rock-salt SiC (space group Fm-3m)
functional: MACE-MPA-0 (machine-learned potential)
ΔE relative to P3m1: 765.1 meV per atom